{"formula": "V_Ga near the interface of Al2SiO5 with the (0001) face of GaN", "case": "in GaN, 1.5 Å from interface 2 (GaN (000-1), N face, against Al2SiO5), 4 N neighbours", "xc": "HSE06", "remark": "one site in one model; the defect moves or rebonds away from this site; includes a wider rearrangement of the stack; not converged with the cell's size; this method missed its lab check; includes rebonding", "defect transition level above the valence band of GaN for charge +4 → +3, without lattice relaxation after the transition [eV]": 1.43, "E_rel (q: +4 → +3, after the vertical transition) [eV]": 0.88, "defect transition level above the valence band of GaN for charge +3 → +4, without lattice relaxation after the transition [eV]": -0.46, "E_rel (q: +3 → +4, after the vertical transition) [eV]": 1.01, "mass-weighted atomic displacement on charge capture or emission, ΔQ (+4/+3) [amu^½ Å]": 9.9}
{"formula": "missing O atom near the interface of a HfO2 film on GaN(0001)", "case": "Ga-face (0001) GaN/a-HfO2 interface 1, site 3.3 Å into the HfO2, bonded to 4 Hf", "xc": "HSE06", "remark": "one site in one model; a metastable level; not converged with the cell's size; this method missed its lab check; includes rebonding", "defect transition level above the valence band of GaN for charge +1 → 0, without lattice relaxation after the transition [eV]": 3.92, "E_rel (q: +1 → 0, after the vertical transition) [eV]": 1.03, "defect transition level above the valence band of GaN for charge 0 → +1, without lattice relaxation after the transition [eV]": 1.72, "E_rel (q: 0 → +1, after the vertical transition) [eV]": 1.17, "mass-weighted atomic displacement on charge capture or emission, ΔQ (+1/0) [amu^½ Å]": 6.0}
{"formula": "a Ga vacancy near the interface of pseudomorphic Al0.5Ga0.5N on GaN(0001)", "case": "6.2 Å into the GaN from interface 1, the Ga face, (0001), of GaN against Al0.5Ga0.5N, at a site bonded to 4 N", "xc": "HSE06", "remark": "one site in one model; a metastable level; a broken-symmetry spin state; this method missed its lab check", "defect transition level above the valence band of GaN for charge +1 → 0, without lattice relaxation after the transition [eV]": 1.07, "E_rel (q: +1 → 0, after the vertical transition) [eV]": 0.37, "defect transition level above the valence band of GaN for charge 0 → +1, without lattice relaxation after the transition [eV]": 0.22, "E_rel (q: 0 → +1, after the vertical transition) [eV]": 0.48, "mass-weighted atomic displacement on charge capture or emission, ΔQ (+1/0) [amu^½ Å]": 1.8}
{"formula": "N vacancy near the interface of a SiO2 layer on the polar faces of GaN", "case": "GaN (000-1) N-face against SiO2, interface 2, 0.7 Å into GaN, site bonded to 3 Ga + 1 Si", "xc": "HSE06", "remark": "one site in one model; a metastable level; the defect moves or rebonds away from this site; includes a wider rearrangement of the stack; this method missed its lab check; includes rebonding", "defect transition level above the valence band of GaN for charge +2 → +3, without lattice relaxation after the transition [eV]": -0.14, "E_rel (q: +2 → +3, after the vertical transition) [eV]": 2.37, "mass-weighted atomic displacement on charge capture or emission, ΔQ (+3/+2) [amu^½ Å]": 6.1}